1. monoclinic HfO₂, Cd replacing Hf (Cd_Hf), total magnetic moment 1 μB for q = +1 and 0 μB for q = 0: HISS + one-dimensional multiphonon theory with HSE06 coupling (remark: the same atoms are lower as another defect; the carrier changes its orbital on the way; the host also self-traps holes; from an extrapolated curve; near or past the s-wave limit, so it only shows fast capture; such values missed their lab check badly, and real capture can be far faster) direct NMP hole capture cross section, 300 K, charge state 0 3.6e-14 cm²
2. hexagonal GaN, N on the Ga site (N_Ga), net spin moment: 0 μB for charge +2, 1 μB for charge +1, metastable defect configuration for charge +1: HISS + one-dimensional multiphonon theory with HSE06 coupling (remark: a lower electronic state was found; depends on where the coupling is taken; such values missed their lab check badly, and real capture can be far faster) direct NMP hole capture cross section, 300 K, charge state +1 2.4e-16 cm²